| crystal | symmetry | theory | distance to the next valence band [eV] |
|---|---|---|---|
| BaMgSiSe₄ | P2₁/m | r2SCAN+rVV10 | 0.69 |
| 2H-YCuO2 | P63/mmc | DFT (r2SCAN) | 0.00 |
| CaHfCl₆ | P3̄1c | r2SCAN+rVV10 | 0.09 |
| Ba₂TeSe | R3m | r2SCAN+rVV10 | 0.00 |
| cesium lanthanum sulfate (CsLa(SO₄)₂) | P3̄ | DFT (r2SCAN) | 0.00 |
| La2SbN | Pnma | r2SCAN+rVV10 | 0.00 |
| NaSrHfSbO₆ | F4̄3m | DFT (r2SCAN) | 0.00 |
| C₁₅H₁₅N₃S | P1̄ | r2SCAN+rVV10 | 0.00 |
| Ra₂SrV₂O₈ | R3m | DFT (r2SCAN) | 0.00 |
| Ag₃SCl | P2₁ | DFT (r2SCAN) | 0.00 |
| LaHgO₂Cl | P2₁/m | DFT (r2SCAN) | 0.06 |
| C₂₀H₁₆N₂ | P2₁ | r2SCAN+rVV10 | 0.11 |
| Cs₂TlIrCl₆ | Fm3̄m | r2SCAN+rVV10 | 0.00 |
| C6H4N6O8Pb3 | C2/c | r2SCAN+rVV10 | 0.00 |
| CsLuF₄ | Cmcm | DFT (r2SCAN) | 0.00 |
| KBBr4 | Pmn21 | r2SCAN+rVV10 | 0.00 |
| K₃La₂ErSe₆ | C2/m | r2SCAN+rVV10 | 0.00 |
| K₂AuTaS₄ | Fddd | r2SCAN+rVV10 | 0.04 |
| rubidium lithium molybdate (RbLiMoO₄) | Cc | DFT (r2SCAN) | 0.00 |
| Cs2RbSeF | P4/mmm | r2SCAN+rVV10 | 0.09 |
| Ca₇GeN₆ | Pbcn | DFT (r2SCAN) | 0.00 |
| Rb2TbErTe4 | P2/m | r2SCAN+rVV10 | 0.00 |
| PbBi₂S₄ | Pnma | r2SCAN+rVV10 | 0.00 |
| CuInHfS3 | Cmcm | DFT (r2SCAN) | 0.05 |
| Rb₃La₂PmSe₆ | C2/m | r2SCAN+rVV10 | 0.00 |
| Ag2Zn2Mo3O12 | P1 | DFT (r2SCAN) | 0.09 |
| SrSnF₄ | P4/mmm | DFT (r2SCAN) | 2.90 |
| KMgScS3 | P21/m | r2SCAN+rVV10 | 0.19 |
| K₄IBr₃ | Cmmm | r2SCAN+rVV10 | 0.08 |
| SrGa2O4 | I-42d | DFT (r2SCAN) | 0.00 |
| C₁₁H₁₄BrKN₄O₂Pt | C2/m | r2SCAN+rVV10 | 0.07 |
| rubidium calcium fluoride (RbCaF₃) | Pm3̄m | DFT (r2SCAN) | 0.00 |